Computed values

rhombohedral TaLuC2 (space group R-3m) was studied in r²SCAN, where its mean atomic volume equals 12.4 A^3/atom. rhombohedral Al2Nb5C3 (space group R-3m) was studied in GGA-PBEsol, where its formation energy from the elements equals -0.61 eV/atom. monoclinic GaScO3 (space group C2/m) (temperature: 300) was studied in r²SCAN, where its κph ∥ c (300 K, BTE, r2SCAN) equals 17.94 W/(m K). Within r²SCAN, wurtzite ZnTe (space group P63mc) is found to have a G of 25 GPa and a modulus of elasticity in tension of 64 GPa. Experimentally, ZnTe (F-43m) has a shear modulus of 23.5 GPa and a Young's modulus of 60 GPa (polycrystal, 298 K). monoclinic FeMgGe2O6 (space group C2/c) (temperature: 300) was studied in r2SCAN+U (remark: without scattering by spins), where its phonon thermal conductivity κph in the direction where it is highest, from the Boltzmann equation with r2SCAN+U at 300 K equals 12.43 W/(m K), its average κL at 300 K without isotope scattering (r2SCAN+U, phonon BTE) equals 8.94 W/(m K), its κph,a (300 K, r2SCAN+U BTE) equals 7.31 W/(m K), its lattice contribution to the thermal conductivity along b at 300 K (Peierls–Boltzmann equation, r2SCAN with a Hubbard U correction) equals 7.18 W/(m K) and its κph ∥ c (300 K, BTE, r2SCAN with Hubbard U) equals 11.07 W/(m K). monoclinic Ba2PdAs2O8 (space group C2/m) was studied in r²SCAN, where its ρ equals 4.79 g/cm³, its energy above the convex hull of competing phases equals 13 meV per atom and its E_coh equals 4.82 eV/atom. A (210)-oriented surface of orthorhombic RbPO2F2 (rubidium difluorophosphate) (space group Pnma) was studied in r²SCAN, where its surface energy σ equals 0.13 J/m². tetragonal In2GeSe (space group I-42d) was studied in HSEsol, where its computed min. direct gap equals 0.46 eV, its ρ equals 5.52 g/cm³ and its energy above the convex hull of competing phases equals 28 meV per atom. C15 Fe2Hf (space group Fd-3m) was studied in r²SCAN, where its formation energy from the elements equals -0.26 eV/atom. Within r²SCAN, SrGa2O4 (space group P21/m) is found to have a formation energy from the elements of -2.40 eV/atom. NaCl-type scandium monosulfide was studied in r2SCAN, from the optical spectrum, where its Drude plasma frequency equals 6.70 eV. zinc-blende ZnO was studied in r²SCAN, where its highest principal lattice thermal conductivity (LTC) at 300 K from an r2SCAN phonon BTE calculation equals 52.96 W/(m K).